Calculated properties

According to r2SCAN+rVV10, an inhibitor layer of phenol (bound by phenol → C6H5O* + ½ H2) on bare Mo(110) (1.54 nm² cell, 0.7 molecules per nm²) has a fraction of the surface covered by the molecules' van der Waals spheres of 0.24, a diameter of the widest opening of 8.2 Å and a mean height of the molecules' top atoms above the surface of 2.9 Å.